Simulation summary

| Crystal | System | Theory | Remark | Result |
|---|---|---|---|---|
| As dangling bond (backed by two Ga) with O in place of the As near the interface of Al2O3 on As-terminated GaAs(001) | 0.7 Å inside the GaAs from interface 1, where its top As-terminated (001) surface meets Al2O3 | DFT-HSE06 | one site in one model | net spin moment of the cell at charge 0 0.00 μB; shortest bond length of the O atom, to Ga, charge state 0 1.823 Å; IAO charge of the O atom, charge state 0 -0.81 e |
| one F atom on a free-standing h-BN sheet, one layer thick, with a 21.8° tilt boundary of pentagonal and heptagonal rings containing N–N bonds | from-below landing site, relaxed defect with distinguishable upper and lower sides | HSE06-D3(BJ) on r2SCAN+rVV10 geometries | - | M_tot (spin) 1 μB |
| interstitial O near the interface of SiO2 on the polar faces of 4H-SiC | 0.3 Å deep on the 4H-SiC side of interface 1, Si-face 4H-SiC(0001)/SiO2, 1 C + 1 Si bonds at q = 0, 2 Si bonds at q = -2 | DFT-HSE06 | one site in one model; its rebonding leaves an atom further out short of a bond | net spin moment of the cell at charge -1 1 μB; shortest bond length of the O atom, to Si, charge state -1 1.657 Å; IAO charge of the O atom, charge state -1 -0.90 e; largest local magnetic moment by Hirshfeld analysis, on C, charge state -1 0.54 μB |
| substitutional Au on the Si sublattice with added H, near the interface of HfO2/SiO2 on Si0.75Ge0.25(001) with the in-plane lattice constant of Si | 3.0 Å into Si0.75Ge0.25 from interface 1 (top (001) face of Si0.75Ge0.25, in contact with SiO2) | DFT-HSE06 | one site in one model | net spin moment of the cell at charge 0 0.00 μB |
| a Si vacancy near the interface of Si3N4 on Si(001) | 9.3 Å into the Si from interface 1, at a site bonded to 4 Si | DFT-HSE06 | one site in one model | net spin moment of the cell at charge +1 1 μB; R_min(Si-Si) across the vacancy (charge +1) 2.87 Å; largest local magnetic moment by Hirshfeld analysis, on Si, charge state +1 0.48 μB |
| nitrogen on the oxygen site near the Al2O3/GaN(0001) interface | a-Al2O3/GaN(0001) (Ga face) interface 1, site in the a-Al2O3 1.1 Å from the interface, 2 Al + 1 Ga neighbours | DFT-HSE06 | one site in one model | net spin moment of the cell at charge +3 2 μB; shortest bond length of the N atom, to O, charge state +3 1.233 Å; IAO charge of the N atom, charge state +3 -0.07 e; largest local magnetic moment by Hirshfeld analysis, on N, charge state +3 1.16 μB |
| a Si dangling bond (backed by two O and one Si) with added S near the interface of SiO2 on Si(001) (model 2) | 0.9 Å into the amorphous SiO2 from interface 1 | DFT-HSE06 | one site in one model; the passivant also bonds to other atoms; its rebonding leaves an atom further out short of a bond | net spin moment of the cell at charge 0 1 μB; shortest bond length of the S atom, to Si, charge state 0 2.123 Å; IAO charge of the S atom, charge state 0 -0.47 e; largest local magnetic moment by Hirshfeld analysis, on Si, charge state 0 0.42 μB |
| near-interface V_O, SiO2 on the polar faces of Al0.25Ga0.75N | depth 5.8 Å in a-SiO2 from interface 2 with the N face (000-1) of Al0.25Ga0.75N, site with 2 Si neighbours | DFT-HSE06 | one site in one model | net spin moment of the cell at charge +1 1 μB; R_min(Si-Si) across the vacancy (charge +1) 3.41 Å; largest local magnetic moment by Hirshfeld analysis, on Si, charge state +1 0.58 μB |
| interstitial H near the interface of SiO2 on GaN(1-100) | 3.3 Å into the amorphous SiO2 from interface 1, bonded to 1 O at charge +1, bonded to 1 Si at charge -1 | DFT-HSE06 | one site in one model | net spin moment of the cell at charge -1 0.00 μB; shortest bond length of the H atom, to Si, charge state -1 1.462 Å; IAO charge of the H atom, charge state -1 -0.18 e |
| a Ga dangling bond (backed by three N) with Si in place of the Ga near the interface of Si3N4 on the polar faces of Al0.25Ga0.75N | 0.6 Å into the Al0.25Ga0.75N from interface 1, the metal face, (0001), of Al0.25Ga0.75N against Si3N4 | DFT-HSE06 | one site in one model; the defect moves or rebonds away from this site | net spin moment of the cell at charge +2 0.00 μB; shortest bond length of the Si atom, to N, charge state +2 1.746 Å; IAO charge of the Si atom, charge state +2 1.45 e |
| a Si dangling bond (backed by three C) with added SH near the interface of Al2O3 on 4H-SiC(0001) | 0.9 Å into the 4H-SiC from interface 1, the Si face, (0001), of 4H-SiC against Al2O3 | DFT-HSE06 | one site in one model; the passivant also bonds to other atoms; the passivant doesn't stay bonded at the defect; the defect moves or rebonds away from this site; its depth differs with its charge | net spin moment of the cell at charge +2 0.00 μB |
| interstitial O near the interface of amorphous HfO2 on amorphous In2O3 | 1.0 Å into the amorphous In2O3 from interface 1, bonded to 1 Hf + 2 In at charge +2, bonded to 2 Hf + 2 In at charge -2 | DFT-HSE06 | one site in one model; the defect moves or rebonds away from this site; its depth differs with its charge | net spin moment of the cell at charge -1 1 μB; shortest bond length of the O atom, to Hf, charge state -1 2.117 Å; IAO charge of the O atom, charge state -1 -0.80 e; largest local magnetic moment by Hirshfeld analysis, on O, charge state -1 0.45 μB |
| interstitial H near the interface of Al2O3 on Si(001) | 0.2 Å into the amorphous Al2O3 from interface 1, the upper (001) face of Si against Al2O3, bonded to 1 O at charge +1, bonded to 1 Si at charge -1 | DFT-HSE06 | one site in one model; its depth differs with its charge | net spin moment of the cell at charge +1 0.00 μB; shortest bond length of the H atom, to O, charge state +1 0.959 Å; IAO charge of the H atom, charge state +1 0.41 e |
| H interstitial near the amorphous La2O3/amorphous SiO2 interface | distance to interface 2 = 1.6 Å, in a-La2O3, local coordination 1 La + 1 O at q = +1, 4 La at q = -1 | DFT-HSE06 | one site in one model; its depth differs with its charge | net spin moment of the cell at charge -1 0.00 μB; shortest bond length of the H atom, to La, charge state -1 2.241 Å; IAO charge of the H atom, charge state -1 -0.19 e |
| near-interface C_O with added H in a-SiO2/a-InGaZnO4 (model 2) | a-InGaZnO4 side of interface 1, d = 3.7 Å | DFT-HSE06 | one site in one model; the passivant doesn't stay bonded at the defect; its depth differs with its charge | net spin moment of the cell at charge +5 0.00 μB |
| interstitial Cl near the interface of amorphous HfO2 on amorphous InGaZn4O7 | 3.2 Å into the amorphous InGaZn4O7 from interface 2, bonded to 3 Hf + 1 In + 1 Zn at charge +3, bonded to 2 Zn at charge -1 | DFT-HSE06 | one site in one model | net spin moment of the cell at charge +1 0.00 μB; shortest bond length of the Cl atom, to O, charge state +1 1.667 Å; IAO charge of the Cl atom, charge state +1 0.20 e |
| interstitial H near the pseudomorphic Al0.25Ga0.75As/GaAs(001) interface | distance from interface 1 5.7 Å into GaAs, charge +1 structure bonded to 1 As + 1 Ga, charge -1 structure bonded to 1 Ga | DFT-HSE06 | one site in one model | net spin moment of the cell at charge +1 0.00 μB; shortest bond length of the H atom, to As, charge state +1 1.527 Å; IAO charge of the H atom, charge state +1 -0.05 e |
| interstitial O near the interface of Hf0.5Zr0.5O2/SiO2 on Si(001) | 0.9 Å into the amorphous SiO2 from interface 1, the upper (001) face of Si against SiO2, bonded to 2 Si at charge +1, bonded to 2 Si at charge -2 | DFT-HSE06 | one site in one model; the defect moves or rebonds away from this site; its depth differs with its charge | net spin moment of the cell at charge -2 0.00 μB; shortest bond length of the O atom, to Si, charge state -2 1.585 Å; IAO charge of the O atom, charge state -2 -0.92 e |
| N on Si's site near the interface of pseudomorphic Si0.75Ge0.25 on Si(001) | 7.9 Å into Si0.75Ge0.25 from interface no. 1, site having 1 Ge and 3 Si atoms as bonding partners | DFT-HSE06 | one site in one model | net spin moment of the cell at charge +1 0.00 μB; shortest bond length of the N atom, to Si, charge state +1 1.960 Å; IAO charge of the N atom, charge state +1 -0.79 e |
| Se vacancy with added H close to the interface between amorphous Al2O3 and the underlying monolayer WSe2 | within 1L WSe2, 1.6 Å away from interface no. 1 | HSE06+D3(BJ) | one site in one model | net spin moment of the cell at charge -2 1 μB; shortest bond length of the H atom, to W, charge state -2 1.843 Å; IAO charge of the H atom, charge state -2 -0.18 e; largest local magnetic moment by Hirshfeld analysis, on W, charge state -2 0.57 μB |
| O vacancy with extra H near the As-terminated In0.5Ga0.5As(001)/Al2O3 interface | interface 1 (upper In0.5Ga0.5As(001), As-terminated, against Al2O3) + 2.8 Å into a-Al2O3 | DFT-HSE06 | one site in one model | net spin moment of the cell at charge +1 0.00 μB; shortest bond length of the H atom, to Al, charge state +1 1.792 Å; IAO charge of the H atom, charge state +1 -0.25 e |
| an extra Rh atom in amorphous SiOₓ with x = 1.5 | charge 0, mean over cells | DFT-r2SCAN | the glass is a bond-switching model | transition-state total magnetic moment for migration 1 μB; Rh nearest-neighbor distance at the top of the migration barrier 2.27 Å; strain energy of the amorphous host at the migration saddle point 1.40 eV |
| O vacancy with added 2 H near the interface of SiO2 on Si0.75Ge0.25(001) strained to Si | 0.3 Å from interface 1 on the Si0.75Ge0.25 side | DFT-HSE06 | one site in one model | net spin moment of the cell at charge 0 0.00 μB |
| N on O's site near the interface of amorphous Al2O3 on amorphous InGa3Zn2O8 | 1.8 Å into the amorphous Al2O3 from interface 1, at a site bonded to 2 Al + 1 Ga | DFT-HSE06 | one site in one model | net spin moment of the cell at charge 0 1 μB; shortest bond length of the N atom, to Al, charge state 0 1.950 Å; IAO charge of the N atom, charge state 0 -0.69 e; largest local magnetic moment by Hirshfeld analysis, on N, charge state 0 0.75 μB |